DFT results

compound; symmetry; system; functional; remark; result
PtRh3; Cmmm, No. 65; on the lattice of PtPd3; r²SCAN; -; lowest zone-centre optic mode frequency (negative when imaginary) 107.0 1/cm
LiGaSTe; I212121; -; r2SCAN-L; -; formation enthalpy -0.91 eV per atom
ZrPdGe2; P4/nmm, No. 129; on the lattice of ZrAuGe2; LDA; doubtful; density of states within about 0.2 eV of the Fermi energy 0.572 states/eV per atom
MgZrPbO5; P-1, No. 2; -; r²SCAN; -; "lowest zone-centre optic mode frequency (negative when imaginary) 87.34 1/cm; mean high-frequency relative permittivity 4.783; mean long-wavelength refractive index 2.187"
WCrSi2C4; P3m1; on the lattice of WMoSi2C4; OFR2; -; magnetic moment 0.28 μ_B/atom
Ba2MgS2I2; I4/mmm; -; HSE06; -; calculated energy band gap 3.22 eV
Mg3Zn3S2Te3Se; Cm; +1% uniaxial strain along [010]; r²SCAN; -; "unit-cell parameter a 18.13 angstrom; cell parameter along the b axis 4.250 angstrom; lattice constant c 8.487 angstrom; volumetric mass density 4.153 g cm⁻³; ⟨d_NN⟩ 2.502 angstrom; min. Mg–1NN distance 2.501 angstrom"
AlB4N5; R3m, No. 160; +0.5% biaxial strain in the (0001) plane; r²SCAN; without LO-TO splitting; highest phonon wavenumber at q = 0 (without LO–TO splitting) 1263 1/cm